NH* + O* → OH* + N* on the silicon-terminated (111) surface of CoSi2; rev-vdW-DF2; length of the breaking N-H bond in the transition state: 1.29 Å; H-O bond length in the transition state (forming bond): 1.25 Å; ν_imag of the transition state (magnitude, slab frozen): 1206 cm^-1; q_Bader(ads) at the TS: -2.67 e; zero-point energy correction to the forward activation energy: -0.13 eV
bare NiSi(010), in the setting Pnma, whose b is the shortest axis, surface Ni atom (bonded to 4 Si, and to 2 C of the adsorbate; 0.2 Å above the adsorbate-free surface's top heavy atom) beside intact adsorbed acetylacetone (enol), coverage 0.89 per nm²; RPBE ΔSCF on r2SCAN+rVV10 geometries (remark: its lab check passed, but had no case like this; the thin slab distorts; the surface is metastable, as it has a lower form); Ni 2p3/2 CLS relative to the substrate component: -0.68 eV
gaseous TaCl3Br, name: bromotrichlorotantalum; PBE0-D3(BJ)//ωB97X-D3(BJ) (remark: not checked against measurements); IP_vert: 7.50 eV; ionization energy (adiabatic): 7.06 eV; vertical electron affinity (VEA): 1.64 eV
Al/Rh-terminated RhAl(110) with adsorbed CH3CCC(CH3)O; rev-vdW-DF2; adsorption-induced change in zero-point energy: 0.04 eV; Bader net charge Q_ads: -1.19 e; work function shift on adsorption at 1 adsorbate per 1.01 nm²: -0.79 eV; highest harmonic wavenumber of the adsorbate: 3054 cm^-1
an In dangling bond (backed by two As and one O) with added OH near the interface of HfO2 on In-terminated InAs(001), 0.2 Å into the InAs from interface 1, the upper cation-terminated (001) face of InAs against HfO2; HSE06 (remark: one site in one model; the passivant also bonds to other atoms); net spin polarization N↑ − N↓ in charge state 0: 0.00 μB
reaction dmpd* + O* → CH3C(CH)CHC(CH2)CH3* + OH* on Ru(10-15), dmpd: 2,4-dimethylpentadienyl; rev-vdW-DF2 (remark: not checked against measurements); reaction energy for separately adsorbed reactants and products: 0.75 eV
h-BN, P interstitial; HSE06; nearest-neighbor P-N distance (charge state +3): 1.81 Å; nearest-neighbor P-N distance (charge state +2): 1.84 Å; nearest-neighbor P-N distance (charge state +1): 1.86 Å; nearest-neighbor P-N distance (charge state 0): 1.87 Å; nearest-neighbor P-N distance (charge state -1): 1.88 Å; nearest-neighbor P-B distance (charge state -2): 1.96 Å
La-doped, O-deficient anatase TiO2 (4 La_Ti + 2 V_O in 8 f.u.), minimum-energy configuration among those examined, no residual stress, sp. gr. P21/c; DD-PBE0 on r2SCAN+rVV10 geometries (remark: not checked against measurements; the anatase cell is probably only metastable; the anatase cell is partly reconstructed); theoretical energy band gap: 6.4 eV
polar orthorhombic (Pca21) Hf0.5Zr0.5O2 with In on 18.8% of the cation sites and compensating vacancies on 4.69% of the O sites, stress-free, one quasi-random Hf13Zr13In6O61 cell, single domain, axis 1 the long one and 3 along the polarization as counted from fluorite; GGA-PBEsol (remark: not checked against measurements; the polar phase is strongly distorted; a more distorted form of the stress-free polar phase is lower); C44: 61 GPa; C55: 56 GPa; C66: 77 GPa
zinc-blende GaP, Sn substitutional on P; r²SCAN; number of unpaired electrons per defect of charge +1: 0.0; number of unpaired electrons per defect of charge 0: 1; number of unpaired electrons per defect of charge -1: 0.0; local magnetic moment on the Sn atom in charge state 0, within its PAW sphere: 0.20 μB
silicon (100)-(2×1) with a single hydrogen on each dimer atom, etch step (*Si)2(*SiH)SiH + HBr(g) → (*Si)2SiHBr + *SiH2 (HBr breaking the Si-Si dimer bond), 1.18 nm² surface cell; HSE06-D3(BJ)//r2SCAN+rVV10 (remark: not checked against measurements); E_ads of the reactant prior to reaction (more negative = stronger binding): -0.19 eV; ΔE_rxn (separated reactants → product): -1.02 eV
clean Mo(110), reaction NH3 → NH2* + H* (dissociative adsorption), 1.12 nm² surface cell; RPBE//r2SCAN+rVV10 (remark: not checked against measurements); adsorption energy before reaction, E(adsorbed) − E(separated): -0.67 eV; reaction energy ΔE, separated reactants → product: -1.20 eV; ΔE_rxn from the separated reactants to the product, at the most favourable site found: -1.32 eV
N_S–V_S complex with both defects in the same S plane of free-standing monolayer 2H-WS2; HSE06 (remark: not checked against measurements); binding energy of the complex (> 0 is attractive) for neutral pair from neutral constituents: 0.05 eV
clean a-Al2O3 surface, methoxo(methyl)bis(methylcyclopentadienyl)hafnium adsorbed, 1.11 nm² supercell; r2SCAN+rVV10 (remark: one patch of a glass that a learned potential made; the adsorbed molecule has a nearly broken bond); energy of molecular adsorption, with negative values meaning bound: -2.82 eV
amorphous 3:1:2 indium-gallium-zinc oxide, In atom (bonded to 6 O; to 5 O without the defect; 3.45 Å from the defect) at interstitial H (charge -1; as H on metal; nearest metals Zn at 1.7 Å, Zn at 1.7 Å, In at 3.0 Å, In at 3.2 Å and Ga at 3.3 Å); r²SCAN (remark: not checked against measurements; a learned potential made the glass; the structure isn't a minimum in HSE06; usually not the lowest form at this charge; includes a lasting rearrangement of the glass; without the cell's charged background, about 0.2 eV higher per unit of positive charge; with the core hole its sign may differ); In 1s binding energy shift without final-state effects, relative to the In average in the defect-free film: 0.35 eV; change in the atom's initial-state In 1s binding energy on introducing the defect: -0.11 eV
SiO2 (amorphous, surface OH: 4.1 nm⁻²), band of the antisymmetric deformation of CH3 bonded to C (mixed with the scissor of CH2 bonded to C and N; antisymmetric deformation of CH3 bonded to N; 7 modes per cell) at the reacting site before the step O-H* + O-Hf(NEtMe)3* → (O)2Hf(NEtMe)2* + HNEtMe (earlier: Hf(NEtMe)4 binds at O-H and loses NEtMe as HNEtMe), cell area 1.5 nm²; GGA-PBEsol (remark: not checked against measurements; one small patch, and a learned potential made the glass; rough, from few k-points); sum of the two in-plane components of the infrared intensity per cell: 36 km/mol